Simulation summary

* a parallel bilayer of InSe midway between AbbA BccB and AbbA CaaC stacking, at -1% biaxial strain, sites lettered from the bottom, anions in capitals: rev-vdW-DF2 (remark: not checked against measurements; sensitive to the choice of valence shells) E_rel (reference: AbbA BccB stacking) 18.49 meV per unit cell, interlayer separation measured between the facing planes of atoms 3.169 Å